Calculated properties

Crystal & Space group & Case & Theory & Remark & Result \\
\hline
isolated Ir adatom at the A-type step (square microfacet) of Cu(111) & - & - & DFT-PBEsol & the adatom is metastable, as it's lower once it enters or rearranges the surface & adsorption energy difference between the foot of the step and the terrace (step minus terrace, negative if the step is favored) -1.341 eV \\
the gas-phase reaction Ru(hfac)2 + H2O → Ru(OH)(hfac) + Hhfac & - & hfac: hexafluoroacetylacetonato & ωB97M-V//PBE0-D3(BJ) & not checked against measurements; the saddle lies below the separated products; a lower saddle may have been missed; the barrier from the reactants' complex may be much higher & ΔH^‡ at 298 K for one step, referenced to isolated reactants 141.5 kJ mol⁻¹; ΔG‡ (298 K, 1 bar), one step, relative to separated reactants 187 kJ mol⁻¹; ΔG‡ (500 K, 1 bar), one step, relative to separated reactants 218 kJ mol⁻¹; ΔG‡ (700 K, 1 bar), one step, relative to separated reactants 248 kJ mol⁻¹ \\
LuCu4Al8 & I4/mmm, tetragonal & r2SCAN-relaxed structure & r2SCAN + Boltzmann transport with a constant mean free path & this method missed its lab check; the bands' parts of the mean Hall coefficient nearly cancel, so unequal scattering could change even its sign & apparent carrier conc. n_Hall at 295 K (from magnitude of avg. RH) 6.80 ×10²² cm⁻³; Hall mobility per nanometre of carrier mean free path (T = 295 K) 0.540 cm2/V·s \\
amorphous form of InGaZnO4 & - & O atom (of a hydroxyl; neighbours Ga at 2.02 Å (which has 5 O), In at 2.28 Å (6 O), In at 2.33 Å (5 O); H at 0.983 Å; 0.98 Å from the defect) at interstitial H (charge +1; as a hydroxyl; nearest metals In at 2.5 Å, In at 2.7 Å, In at 2.7 Å, Ga at 2.7 Å and Ga at 2.8 Å), convolved with a 1 eV broadening function, energies calibrated on the observed peak of ZnO & LAK with a full core hole on r2SCAN geometries & not checked against measurements; a learned potential made the glass & O K-edge σ_abs at peak 1 of 4 1.22 Mb; absolute height of the 2nd of 4 peaks in the oxygen K-edge absorption spectrum 0.95 Mb; photoabsorption cross-section σ at the 3rd of 4 O K-edge peaks 0.96 Mb; O K-edge XAS intensity at the top of peak 4 of 4 (as a cross section) 0.54 Mb \\
reaction Mo(PhEt)* + O* → Mo(cyclo[C(CHCH3)CHCHCHCHCH])* + OH* on Mo(110) & - & PhEt: ethylbenzene & harmonic transition-state theory on optB88-vdW//rev-vdW-DF2 & the same calculation in rev-vdW-DF2 missed its lab check on barriers & log10 of the forward rate coefficient in s⁻¹ per surface site at 200 °C, for unit coverages of the reactants 0.2; log10 of the forward rate coefficient in s⁻¹ per surface site at 300 °C, for unit coverages of the reactants 2.4; log10 of the forward rate coefficient in s⁻¹ per surface site at 400 °C, for unit coverages of the reactants 3.9; log10 of the reverse rate constant in s⁻¹ at 300 °C, per site at unit coverages 8.8 \\
gaseous SiF3(NHMe) & - & name: trifluoro(methylamino)silane & PBE0-D3(BJ)//ωB97X-D3(BJ) & not checked against measurements & vertical ionization potential 10.17 eV; adiabatic ionisation energy 9.49 eV \\
gas-phase reaction AlMe2(nPr) → AlMe2 + nPr & - & - & ωB97M-V//PBE0-D3(BJ) & not checked against measurements & reaction enthalpy for bond cleavage at 298 K 335.1 kJ mol⁻¹; reaction Gibbs free energy at 298 K and 1 bar 283 kJ mol⁻¹; reaction Gibbs free energy at 500 K and 1 bar 246 kJ mol⁻¹; reaction Gibbs free energy at 700 K and 1 bar 210 kJ mol⁻¹ \\
cyclo[CH2CH2CHCHCH]* → CpH* + H* on W(110) & - & - & optB88-vdW//rev-vdW-DF2 & the same calculation in rev-vdW-DF2 missed its lab check & Ea from the adsorbed reactant 0.19 eV \\
TaBr3 on N-terminated ε-TaN(10-11) & - & - & rev-vdW-DF2 & this method missed its lab check & binding energy to the surface (negative if bound) -6.07 eV; ΔEf (vs. Ta(s), HBr(g), H2(g)) -5.92 eV \\
CH3CHCH2(ads) → CH3CCH2(ads) + H(ads) on Al-terminated RuAl(100) & - & - & optB88-vdW//rev-vdW-DF2 & the same calculation in rev-vdW-DF2 missed its lab check & Ea from the adsorbed reactant 1.11 eV; Ea,app (from the gas-phase reactant) 0.16 eV \\
bare GaN(10-10) surface & - & Cl atom (bonded to Ga of the surface) of reacted SiH2Cl2 (split into ClH2Si (on Ga and N) and Cl (on Ga)), at a coverage of 1.01/nm² & PBEsol ΔSCF on r2SCAN+rVV10 geometries & not checked against measurements; other products may be lower & Cl 2p3/2 core-electron binding energy shift (ΔCEBE) relative to Cl bound to Si in an isolated SiH2Cl2 molecule -2.65 eV \\
Mo/N-terminated β-Mo2N(001) covered with atomic chlorine & - & simulation cell of 1.08 nm² in the surface plane & rev-vdW-DF2 & - & surface work function at 10.2 adsorbates/nm² 6.05 eV; mean Bader charge per adsorbate at 10.2 per nm² -0.43 e; surface work function at 11.1 adsorbates/nm² 5.92 eV; mean Bader charge per adsorbate at 11.1 per nm² -0.40 e \\